Computed values

Task: estimate the B3PW91 result for ordered Mg0.2Hg0.8S0.2Te0.8 (space group No. 119) (-1.5% (001) biaxial strain).
Answer: computed smallest direct gap 0.731 eV

Task: estimate the DD-r2SCANH result for KRb2CuO2 (space group I4/mmm).
Answer: computed smallest direct gap 4.096 eV